Calculated properties

PBEsol predicts that AgAs<sub>2</sub>LiRa [I-4m2, #119] has an elastic constant C33 of 77.05 GPa, an elastic constant C44 of 42.16 GPa, a Poisson's ratio (Hill average) of 0.240, a longitudinal speed of sound in a polycrystal of 3.733 km/s, a transverse speed of sound in a polycrystal of 2.182 km/s and an elastic Debye temperature of 254.2 K.

PBEsol predicts that Ca<sub>3</sub>Ga<sub>4</sub>Mg<sub>2</sub> [C2/m, #12] has a lattice constant a of 11.36 Å, a lattice constant b of 4.499 Å, a lattice constant c of 8.801 Å, a density of 3.549 g/cm³, a mean distance to the nearest neighbour of 2.807 Å and a β of the conventional cell of 111.3 °.